DFT results

Q: What does PBEsol+D3 give for Sr₂H₂BrCl [P4mm, #99]?
A: The volume is 19.4 Å³ per atom.

Task: estimate the PET-OMat-S (machine-learned potential) result for Al4As3P [P63mc].
Answer: volume 22.8 Å³ per atom